{"formula": "Rb2CuCoF6", "sg": "C2/m", "xc": "PBE+U", "magnetic moment [μB per atom]": 0.40}
{"formula": "VTiZr2Si4", "sg": "Pmm2", "xc": "AM05", "density of states within about 0.2 eV of the Fermi level [states/eV per atom]": 0.516}
{"formula": "MoWNb", "sg": "P3m1", "case": "-1% equibiaxial strain in (0001)", "xc": "DFT-PBEsol", "volume [Å³ per atom]": 15.9}
{"formula": "tetragonal HfO2", "xc": "DFT-PBE", "calculated smallest direct gap [eV]": 4.942, "measured": "HfO2 (phase not stated): smallest direct gap 5.9 eV"}
{"formula": "2H-AgCoO2", "sg": "P63/mmc", "case": "+0.75% biaxial strain in the (0001) plane", "xc": "DFT-PBEsol", "lattice constant a [Å]": 2.864, "lattice constant c [Å]": 12.19, "density [g/cm³]": 7.627, "mean distance to the nearest neighbour [Å]": 1.953, "shortest distance from Co to its first shell of neighbours [Å]": 1.901, "longest distance from Co to its first shell of neighbours [Å]": 1.901}
{"formula": "CuSbOSe", "sg": "R3m", "xc": "DFT-PBEsol", "density [g/cm³]": 6.439, "mean distance to the nearest neighbour [Å]": 2.253, "lattice constant a [Å]": 3.944, "lattice constant c [Å]": 16.10, "mean distance from the Cu site to its 6 nearest neighbours [Å]": 2.596}
{"formula": "CaCdMg2Se4", "sg": "Cm", "case": "+2% equibiaxial strain in (001)", "xc": "PBE+D3(BJ)", "electron effective mass [electron masses]": 0.19}
{"formula": "GePbCSn", "sg": "P3m1", "case": "+1.5% equibiaxial strain in (0001)", "xc": "DFT-PBEsol", "lattice constant a [Å]": 4.046, "lattice constant c [Å]": 6.686, "density [g/cm³]": 7.191, "mean distance to the nearest neighbour [Å]": 2.349, "shortest distance from Ge to its first shell of neighbours [Å]": 2.581, "longest distance from Ge to its first shell of neighbours [Å]": 2.735}